Q: What does DFT (LDA) give for rock-salt VC (Fm-3m) (+1% biaxial strain in the (001) plane)?
A: The calculated bandgap energy is 0.00 eV.
Experiment gives unstrained VC (NaCl type, Fm-3m) a band gap of 0 eV (a metal, no gap).

Task: estimate the DFT-PBE result for rhombohedral ordered Si0.5Ge0.25Sn0.25 (R3m) ((10-10) plane strained biaxially by +3%, remaining dimensions unchanged).
Answer: calculated bandgap energy 0.00 eV

Q: What does SCAN give for a two-dimensional (2D) nanosheet of ordered Zn0.5Hg0.5Br2 (biaxial strain ε∥ = +2.4%)?
A: The calculated bandgap energy is 2.22 eV.

Task: estimate the DFT (LDA) result for hexagonal ordered Na0.5Li0.5Se (P-6m2).
Answer: calculated bandgap energy 0.19 eV

Q: What does HSE06@PBE give for orthorhombic ordered Hf0.25Zr0.75O2 (Amm2) (biaxial ε∥ = +1%, (010) plane)?
A: The calculated bandgap energy is 6.15 eV.

Q: What does DFT (LDA) give for tetragonal CdSSeSn (P4/mmm) (at a pressure of 2 GPa)?
A: The calculated bandgap energy is 0.00 eV.

Task: estimate the HSE06@PBE result for zinc-blende BeO.
Answer: calculated bandgap energy 8.72 eV
Experimentally, BeO (P63mc) has a band gap of 10.59 eV (ground-state structure, not zinc-blende).

Task: estimate the DFT-r2SCAN result for MoPt (P-6m2).
Answer: calculated bandgap energy 0.00 eV

Task: estimate the r2SCAN+D3(BJ) result for monoclinic ordered SnTe1.5S0.5 (Cm) (biaxial ε∥ = -3%, (010) plane).
Answer: calculated bandgap energy 0.00 eV

Q: What does PW91 give for orthorhombic GeSc2SeTe3 (Imm2) (under uniaxial strain of +0.75% in the [001] direction)?
A: The calculated bandgap energy is 0.16 eV.

Task: estimate the PBE0@PBE result for rhombohedral KLaTe2 (R-3m) (-3% strain along [1-100], no Poisson relaxation).
Answer: calculated bandgap energy 2.64 eV

Q: What does LAK give for GaB5N5As (P3m1) (on the lattice of GaB5N5P)?
A: The calculated bandgap energy is 0.00 eV.

Q: What does GLLB-SC give for triclinic H2O3Se (P1) (at a pressure of 4 GPa)?
A: The calculated bandgap energy is 6.69 eV.

Q: What does LAK give for trigonal Al3In3PSb5 (P3m1) (in the Ga3Al3PSb5 lattice)?
A: The calculated bandgap energy is 0.24 eV.

Q: What does DFT-PBEsol give for rock-salt OSr (Fm-3m) (at a pressure of 8 GPa)?
A: The calculated bandgap energy is 3.19 eV.
When OSr (Fm-3m) at ambient pressure is measured, the band gap is 5.7 eV.

Q: What does PBE+D4 give for monoclinic CdMgO8Zn6 (Cm) (biaxial ε∥ = +1%, (001) plane)?
A: The calculated bandgap energy is 0.81 eV.

Task: estimate the DFT-HSE06 result for rhombohedral Hf3N8Si3 (R3).
Answer: calculated bandgap energy 3.91 eV

Q: What does PBE0 give for HgZnSeTe (R3m) (-3% uniaxial strain along [0001], other dimensions held)?
A: The calculated bandgap energy is 1.12 eV.

Q: What does GW (G0W0 from PBE) give for 1T-SnSe2 (P-3m1)?
A: The calculated bandgap energy is 0.85 eV.
Measurements on it find a band gap of 1.0 eV (n-type).

Task: estimate the revTPSS result for orthorhombic C6NbTa2Ti2V (Amm2).
Answer: calculated bandgap energy 0.00 eV

Task: estimate the DFT-PBEsol result for Ba2CdWO6 (Fm-3m) (on the lattice of Ba2CoWO6).
Answer: calculated bandgap energy 2.74 eV

Task: estimate the HSE06@PBE result for HfZrO4 (Cmmm) (+1% uniaxial strain along [001]).
Answer: calculated bandgap energy 5.56 eV

Q: What does DFT-HSE06 give for trigonal Hf3Se5Te3W (P3m1)?
A: The calculated bandgap energy is 0.00 eV.

Task: estimate the DFT-PBE result for monoclinic O3Y2 (C2/m).
Answer: calculated bandgap energy 4.11 eV
In experiments on O3Y2 (Ia-3), the band gap is 5.8 eV.

Q: What does revTPSS give for TaMn2B6 (P6/mmm)?
A: The calculated bandgap energy is 0.00 eV.

Q: What does DFT-PBE give for monoclinic Al3As3In2N8 (Pm)?
A: The calculated bandgap energy is 0.80 eV.

Q: What does DFT-HSE06 give for tetragonal Ba2O6PbZr (I4/m)?
A: The calculated bandgap energy is 3.67 eV.

Task: estimate the DFT-PBEsol result for orthorhombic CrFeNi2 (Pmmm).
Answer: calculated bandgap energy 0.00 eV

Q: What does SCAN give for Na2Bi2S3Se (Imm2)?
A: The calculated bandgap energy is 0.75 eV.

Task: estimate the HSE06@PBE result for rhombohedral Al2LaSe6Y (R32).
Answer: calculated bandgap energy 1.49 eV

Task: estimate the DFT-PBE result for monoclinic CdO2Sn (Pm).
Answer: calculated bandgap energy 0.18 eV

Task: estimate the PBE0 result for orthorhombic Cl3CsPb (Pnma).
Answer: calculated bandgap energy 4.95 eV